KScTeSe (space group P1)
functional: DFT (PBEsol)
harmonic mean of the directional hole effective masses: 0.329 m_e
G_Hill: 22.61 GPa
Hill Young's modulus EH: 56.28 GPa
highest Gamma-point phonon wavenumber of the calculated cell: 256.7 cm⁻¹
mixing energy relative to KScSe2 and KScTe2 in the R-3m structure: 16.36 meV/atom
ν_VRH: 0.244

ordered Pb2TeBr1.5Cl0.5 (space group Cm)
functional: MS-B86bl
harmonic mean of the directional hole effective masses: 0.760 m_e

Al5P3O3 (space group Pmm2)
functional: DFT-LDA
harmonic mean of the directional hole effective masses: 0.394 m_e

ordered Cd0.5Zn0.5SiSb2 (space group I-4)
functional: SCAN+rVV10
harmonic mean of the directional hole effective masses: 0.096 m_e

Na2CdGeSe3S (space group Cm)
functional: DFT (PBEsol)
harmonic mean of the directional hole effective masses: 0.785 m_e
G_Hill: 12.19 GPa
Hill Young's modulus EH: 32.05 GPa
highest Gamma-point phonon wavenumber of the calculated cell: 358.4 cm⁻¹
mixing energy relative to Na2CdGeSe4 and Na2CdGeS4 in the I-42m structure: 2.581 meV/atom
ν_VRH: 0.315

ordered In0.25Ga0.5Al0.25Sb (space group R3m)
functional: r2SCAN meta-GGA
remark: doubtful: the gap is so narrow that the bands may be inverted
harmonic mean of the directional hole effective masses: 0.070 m_e

Cd2GaPN4 (space group Pmn21)
functional: MGGAC
harmonic mean of the directional hole effective masses: 1.284 m_e

BaIn2Se2Te2 (space group Cccm)
functional: r2SCAN+D3(BJ)-ATM
harmonic mean of the directional hole effective masses: 0.762 m_e

MgGa2SeSTe2 (space group P1)
functional: HLE17
remark: doubtful
harmonic mean of the directional hole effective masses: 0.465 m_e

silver cadmium gallium selenide AgCd2GaSe4 (space group I-42m)
functional: vdW-DF-cx
harmonic mean of the directional hole effective masses: 0.129 m_e

MgHgZnSSe2 (space group Cc)
functional: DFT-LDA
remark: doubtful
harmonic mean of the directional hole effective masses: 0.248 m_e

ordered CdSiP1.5As0.5 (space group C2)
functional: DFT (PBEsol)
harmonic mean of the directional hole effective masses: 0.224 m_e
G_Hill: 38.21 GPa
Hill Young's modulus EH: 98.66 GPa
ν_VRH: 0.291
longitudinal acoustic velocity (polycrystalline average): 5.475 km s⁻¹

ordered Cs0.5K0.5CuCdS2 (space group Cmm2)
functional: BEEF-vdW
remark: doubtful
harmonic mean of the directional hole effective masses: 1.444 m_e

PbSi4C5 (space group Imm2)
functional: GFN1-xTB (tight binding)
remark: doubtful
harmonic mean of the directional hole effective masses: 1.272 m_e

lutetium gold oxide LuAuO2 (space group P63/mmc)
functional: DFT (PBEsol)
harmonic mean of the directional hole effective masses: 0.643 m_e
G_Hill: 31.36 GPa
Hill Young's modulus EH: 87.24 GPa
second-order elastic constant C11: 184.7 GPa
second-order elastic constant C12: 68.30 GPa

sodium thallium silver telluride NaTlAg2Te2 (space group P-3m1)
functional: TM
harmonic mean of the directional hole effective masses: 0.840 m_e

BaSe2S (space group P-421m)
functional: r2SCAN meta-GGA
harmonic mean of the directional hole effective masses: 0.976 m_e

barium scandium silver oxide Ba2ScAgO4 (space group P4/mmm)
functional: r2SCAN+D3(BJ)-ATM
harmonic mean of the directional hole effective masses: 0.909 m_e

Pb2SbAsO4I2 (space group Amm2)
functional: r2SCAN meta-GGA
remark: doubtful
harmonic mean of the directional hole effective masses: 0.994 m_e

TiSi3C4 (space group P3m1)
functional: TASK
harmonic mean of the directional hole effective masses: 0.731 m_e

ordered Cs1.5Rb0.5CuAs (space group Pm)
functional: r2SCAN meta-GGA
harmonic mean of the directional hole effective masses: 1.156 m_e

HgSn4S5 (space group R-3m)
functional: HSE06 hybrid DFT
remark: doubtful: the gap is so narrow that the bands may be inverted
harmonic mean of the directional hole effective masses: 0.236 m_e

Be3ZnS3Se (space group R3m)
functional: DFT (PBEsol)
harmonic mean of the directional hole effective masses: 0.428 m_e
G_Hill: 50.36 GPa
Hill Young's modulus EH: 126.2 GPa
second-order elastic constant C11: 155.4 GPa
second-order elastic constant C12: 48.66 GPa

AgZnVS2O2 (space group C2)
functional: TASK
harmonic mean of the directional hole effective masses: 0.801 m_e